First-principles data

[HSE06@PBE] PbMgSe2 in P3m1, on the lattice of PbCdSe2: computed band gap = 1.69 eV